Simulation summary

crystal; symmetry; system; theory; mean electron effective mass [electron masses]; experiment
CaPb₂SnTe₃S; Pm, no. 6; -; LDA; 0.33; -
low cristobalite (SiO₂); -; -; r²SCAN; 0.53; SiO2 (amorphous): electron mass = 0.5 m_e (film, tunnelling effective mass, thermally grown thin oxide, Fowler-Nordheim tunnelling)
GaAl4As4Sb; I-4m2; -; SCAN; 0.14; -
Xe; P63/mmc; at 2 GPa; rev-vdW-DF2; 0.32; -
C₁₄H₁₄I₆Sn; Cc, no. 9; -; LDA; 0.42; -
Kr; P6₃/mmc, no. 194; -; r2SCAN+D3(BJ); 0.47; Kr (solid, Fm-3m): electron mass = 0.5 m_e (from Wannier series of methyl iodide impurity, impurity absorption spectra)
Rb2CaSe2O8; R-3m; -; TASK; 0.69; -
corundum-type In2O3; R-3c; -1.5% uniaxial strain along [1-100]; HSE06; 0.21; unstrained In2O3 (Ia-3): electron mass = 0.3 m_e (crystalline)